Computed values

PBEsol predicts that BaHBrCl [Pm] (+1% biaxial strain in the (001) plane) has a calculated band gap of 5.0 eV. r²SCAN predicts that SrLaKSSe2 [No. 63] has a calculated smallest valence-to-conduction band gap at the same k-point of 2.848 eV.